First-principles data

h-boron nitride (P6₃/mmc, no. 194), (C(B)–C(B)) defect complex, at the measured lattice, charge +1, spin 1/2, about C2v symmetry, nucleus: N with 2 C at 1.39 Å and 1 B at 1.52 Å, 1.39 Å from the atom with the most spin by DFT-HSE06 -> principal component of A(¹⁴N) with the smallest absolute value -9.54 MHz, ¹⁴N A-tensor eigenvalue of intermediate magnitude -10.1 MHz, largest-magnitude principal value of the ¹⁴N hyperfine tensor -19.6 MHz, core spin-polarisation contribution to the ¹⁴N Fermi contact term 4.70 MHz